DFT results

Within r²SCAN, a (010)-oriented surface of MnFe2Co in Imm2 (film thickness 4.0 Å) (remark: doubtful: it includes the strain energy of another functional's geometry) is found to have an E_surf of 2.2 J/m².